First-principles data

With HISS, we obtain for SnIn2Ni3 (P6/mmm, #191) an average volume per atom of 16.7 A^3/atom.